Calculated properties

DFT-PBEsol predicts that titanium incorporated on the lutetium sublattice in lutetium manganese selenide Lu2MnSe4 in I4_1/amd (1 out of 8) (remark: doubtful) has a total magnetic moment per cell of 19.03 μB and a maximum spin magnetic moment on a single atom of 4.213 μB. DFT-PBEsol gives the strontium calcium indium arsenide Sr2CaIn2As4 in C2/m a V/N of 26 Å3/atom. DFT-HSE06 predicts that the (010) surface of Na5InO4 in Pmmn (3.8 Å film) has an E_vac − E_CBM of 2.3 eV. TASK predicts that the (101) face of barium beryllium nitride BaBe2N2 in I4/mcm (7.0 Å thick film) has an ionization potential (IP) of 2.9 eV. DFT-r2SCAN gives the (110) face of zinc titanium oxide ZnTiO3 in Cmc2_1 (11.8 Å thick film) an E_vac − E_CBM of 4.3 eV. BEEF-vdW predicts that MgZr3Pt2PdAl2 in Amm2 has a ΔEf of -0.8 eV atom⁻¹. DFT-PBEsol gives TaSi2C3 in I-4m2 (remark: without LO-TO splitting) a maximum zone-center phonon frequency (no LO-TO splitting) of 788 cm-1. r2SCAN+D4 gives a neutral zinc-on-silver antisite (next to 12 Ag, 1 Ca and 1 Zn) in CaAg11Zn intermetallic in P-1 (26-site supercell) a DOS within ~0.4 eV of EF of 0.308 states/eV per atom.